rev-vdW-DF2 run on vanadium zirconium sulfide (V4ZrS10) [P-3m1], under biaxial strain of -2% in the (0001) plane finished: magnetic moment = 0.11 μB/atom
r²SCAN run on Co3PtNi2 [P2/m] finished: magnetic moment = 1.27 μB/atom
PBEsol run on TiCr2AlC2 (chromium titanium aluminium carbide) [P63/mmc] finished: magnetic moment = 0.21 μB/atom
PBEsol run on IrMn [P4/mmm], +1.5% biaxial strain in the (001) plane, other dimensions held finished: magnetic moment = 0.00 μB/atom
r²SCAN run on Cu2CrGeSe4 [Pmn21] finished: magnetic moment = 0.50 μB/atom
LDA run on AlB2-type chromium diboride finished: magnetic moment = 0.10 μB/atom
v2-sregTM run on Cr3CP [Cmcm], spins ferromagnetic finished: magnetic moment = 0.36 μB/atom
r²SCAN run on calcium chromium fluoride (CaCrF6) [R-3m], lattice parameters set to SrCrF6 values finished: magnetic moment = 0.25 μB/atom
PBEsol run on CrPdP [P-62m], spins 120° order finished: magnetic moment = 0.00 μB/atom
TM run on ScMn2Ga5 [I4/mmm], spins ferromagnetic finished: magnetic moment = 0.55 μB/atom
r2SCAN+SOC run on Cs2NaVI6 [P-3m1] finished: magnetic moment = 0.20 μB/atom
HSE06 run on FeWO4Cl [Pmmn], ferromagnetic alignment finished: magnetic moment = 0.71 μB/atom
HSE06 run on CsMnBr3 (caesium manganese bromide) [P63/mmc], under biaxial strain of +1% in the (0001) plane (remark: not the ground state) finished: magnetic moment = 1.00 μB/atom
PBEsol run on FePd2Ni [P2/m], at 8 GPa finished: magnetic moment = 1.08 μB/atom
TM run on Mo4GaTe4Se4 [F-43m] (remark: doubtful: the smearing may have much effect on the result) finished: magnetic moment = 0.07 μB/atom
HSE06 run on Co5AgCu intermetallic [I4mm] finished: magnetic moment = 1.36 μB/atom
LDA run on platinum nickel antimonide (Pt5NiSb) [P4/mmm] finished: magnetic moment = 0.00 μB/atom
AM05+U run on strontium nickel oxide (Sr3NiO4) [Pm-3m] (remark: not the ground state) finished: magnetic moment = 0.25 μB/atom
r²SCAN run on PtFe15 [Pm-3m], +1% uniaxial strain along [001], other dimensions held finished: magnetic moment = 2.48 μB/atom
vdW-DF2 run on MnCu4Hg5 [P4/mmm], +2.4% biaxial strain in the (001) plane, other dimensions held finished: magnetic moment = 0.39 μB/atom
v2-sregTM run on Fe5Pt4Ni intermetallic [Pmmm], under biaxial strain of +3.6% in the (001) plane finished: magnetic moment = 1.68 μB/atom
LDA run on ordered MnS0.5Te0.5 [I-42d] (remark: not the ground state) finished: magnetic moment = 2.40 μB/atom
r2SCAN+rVV10 run on ZnNi2Br6 [P-31m] finished: magnetic moment = 0.44 μB/atom
LDA run on hafnium titanium molybdenum sulfide (HfTiMoS6) [R3] finished: magnetic moment = 0.00 μB/atom